Calculated properties

BHF2* dissociation to BF2* + H* at the (0001) surface of ruthenium; rev-vdW-DF2; transition-state B–H bond length for the bond being broken 1.85 angstrom; magnitude of the imaginary vibrational wavenumber at the saddle point, slab kept rigid 374 cm^-1; net atomic Bader charges summed over the adsorbate in the transition state -0.29 e
dissociation of adsorbed BH3 into adsorbed BH2 and H on Br-precovered Mo(110) (6.2 Br atoms per nm²), 1.12 nm² cell; rev-vdW-DF2; transition-state B–H bond length for the bond being broken 1.82 angstrom; magnitude of the imaginary vibrational wavenumber at the saddle point, slab kept rigid 626 cm^-1; net atomic Bader charges summed over the adsorbate in the transition state -0.86 e; ZPVE correction to the forward barrier height -0.11 eV